DFT results

With HSE06, we obtain for a hafnium-on-gallium substitution (HfGa) in α-Ga2O3 (q = +1) a d(Hf–O) for the 3 closest O atoms of 1.99 Å, a longitudinal force constant ΦL(Hf–O) for the 3 O atoms nearest to Hf of 12.2 eV/Å², a hafnium–oxygen separation for the 4th to 6th closest neighbouring oxygen atoms of 2.12 Å and a radial spring constant between hafnium and the 4th to 6th closest oxygen atoms of 5.0 eV/Å².